DFT results

## CuInGeS4 in I-4, neutral S-on-Ge antisite, 35-atom cell, from the pure elements
SevenNet-l3i5+D3(BJ) (machine-learned potential) results
formation energy: 3.0 eV

## Mg2PbO4 in Fd-3m
PBE+D3(BJ) results
remark: doubtful: it includes the strain energy of another functional's geometry
formation energy: -1.9 eV per atom

## CdSnI3Br in Cm
rev-vdW-DF2 results
mean electron effective mass: 0.63 electron masses

## Ru2Ni3Si10 in Immm
GGA-PBEsol results
theoretical band gap: 0.0 eV

## MgZnO2 in P3m1
HSEsol results
theoretical widest gap near the Fermi level: 3.206 eV
theoretical gap between filled and empty levels: 3.206 eV
experiment: Mg0.5Zn0.5O (alloy): band gap 4.5 eV (film, metastable solid solution)

## 3C-SiC in F-43m, (110) facet, 6.2-Å-thick slab passivated with hydrogen
PBE0@PBE results
theoretical smallest direct gap: 4.098 eV
experiment: bulk SiC (cubic, F-43m): smallest direct gap 6.0 eV (300 K)

## PdNiSi2 in Pmn21
AM05 results
density of states within about 0.4 eV of the Fermi level: 0.300 states/eV per atom

## Co2Pd in I4/mmm, (110) facet, 7.4 Å thin film
MEAM (force field) results
surface energy: 2.1 J/m²

## LiH2N in Fddd
GGA-PBEsol results
mean electronic relative permittivity: 2.822
long-wavelength refractive index (mean over directions): 1.680

## NiPt in P-6m2, (11-20) facet, 8.0 Å thin film
vdW-DF-cx results
theoretical band gap: 0.0 eV
experiment: bulk Pt0.5Ni0.5 (alloy, disordered fcc, Fm-3m): band gap 0 eV (a metal, no gap)

## CuSe in Pmmn, 2D slab, 3 layers thick
PBE+D3(BJ) results
mean distance to the nearest neighbour: 2.411 Å
height between the outermost atoms: 16.44 Å
mean spacing of the layers: 6.357 Å

## RuNi, (100) film, about 8 Å thick ({111} on the underlying cubic axes), with Cu for the outermost Ni
GGA-PBEsol results
work function: 4.9 eV

## LaSnPb2 in P4/mmm
rev-vdW-DF2 results
transverse speed of sound in a polycrystal: 1.468 km/s
elastic Debye temperature: 156.4 K

## CdSiO3 in C2/m, (100) facet, 20.2 Å thin film
DFT-LDA results
remark: doubtful: it includes the strain energy of another functional's geometry
surface energy: 0.4 J/m²

## NbWSe4 in P-6m2, neutral W vacancy, 24-atom cell
optB88-vdW results
remark: doubtful
density of states within about 0.4 eV of the Fermi level: 0.756 states/eV per atom

## FeCo5 in P2/m
GGA-PBEsol results
lattice constant a: 4.261 Å
lattice constant b: 2.466 Å
lattice constant c: 6.035 Å
density: 9.180 g/cm³
mean distance to the nearest neighbour: 2.446 Å
β of the conventional cell: 90.10 °